Simulation summary

r²SCAN ΔSCF run on a-InGaZnO (In:Ga:Zn = 1:3:6), Ga atom (with a share of the trapped electrons; neighbours O at 1.88, 1.93 and 1.97 Å; nearest metal Zn at 2.97 Å; 1.75 Å from the defect) at an O vacancy (charge 0; the missing O was bonded to 1 In, 1 Ga and 1 Zn; nearest metals Ga at 1.7 Å, In at 1.8 Å, Zn at 2.5 Å, Zn at 3.3 Å and Zn at 3.5 Å) (remark: not checked against measurements; a learned potential made the glass) finished: core-level Ga 2p binding-energy shift (relative to its element's mean in the defect-free film) = -0.41 eV
PBEsol + Landauer transport run on S at the Σ19 (331)[1-10] symmetric tilt grain boundary in fcc Cu, interstitially segregated, 3.59 solute atoms per square nanometre (remark: the same calculation in r2SCAN missed its lab check on pure metals' clean boundaries; the solute changed the boundary's structure; may not be converged) finished: specific resistance added to the clean boundary's = 0.172 fΩ m², specific resistance = 0.424 fΩ m², mean electron reflection probability = 32.9 %, Landauer conductance per area = 0.7766 ×10¹⁵ S/m²
transition-state theory on rev-vdW-DF2//r²SCAN+rVV10 run on clean (100) surface of TiN, reaction Mo(cht)(CO)3 → C10H7MoO3* + H* (by C-H scission, on the surface's metal atoms; Mo(cht)(CO)3 = tricarbonyl(cycloheptatriene)molybdenum) at a full inhibitor layer of butanethiol (bound by BuSH → C4H9S* + ½ H2; 5.6 per nm²), 1.78 nm² surface unit cell, gas-phase pressure of 10 Pa (remark: not checked against measurements; from a constrained structure, not a true saddle; its electronic state is in doubt; other bonds change too; the inhibitors move aside, over an unknown barrier; the reference layer relaxed to a lower form; with estimated vibrations) finished: log10 of the rate constant of the reaction from the adsorbed state in s⁻¹ (250 °C) = -57.7
harmonic transition-state theory on optB88-vdW//rev-vdW-DF2 run on H-transfer step from adsorbed CH3C(C)C(C)CH2 to the Ru(10-11) surface, CH3C(C)C(C)CH2* → CH3C(C)C(C)CH* + H* (remark: the same calculation in rev-vdW-DF2 missed its lab check on barriers) finished: log10 of the forward rate constant in s⁻¹ (200 °C) = 6.1, log10 of the forward rate constant in s⁻¹ (300 °C) = 7.4, log10 of the forward rate constant in s⁻¹ (400 °C) = 8.3, log10 of the backward rate constant in s⁻¹ (300 °C, per site at unit coverages) = 7.3